Calculated properties

MoSr2OS3 (Immm) was studied in r2SCAN, where its largest site-resolved magnetic moment equals 0.87 Bohr magnetons, its saturation magnetisation μ_0M_s equals 0.00 T and its magnitude of the spin polarization at the Fermi level equals 0.00 %.
Within r2SCAN, SnPd6Fe (Fm-3m) is found to have a largest site-resolved magnetic moment of 3.63 Bohr magnetons, a saturation magnetisation μ_0M_s of 0.00 T, a magnitude of the spin polarization at the Fermi level of 0.00 % and an energy change from FM to the most stable non-FM ordering of -35 meV per magnetic atom.